Compound, Case, Method, Atoms-in-molecules (AIM) charge on Al in the ground state [e], "net Bader charge of the core-ionized aluminum atom, core-hole charge included [e]"
"Al2O3(1-102) (α phase, clean surface)", "surface Al atom (bonded to 5 O, and to N of the adsorbate; 0.2 Å below the adsorbate-free surface's top heavy atom) beside intact adsorbed pyridine, adsorbed at an areal density of 0.82/nm²", r2SCAN on r2SCAN+rVV10 geometries, 2.50, 2.94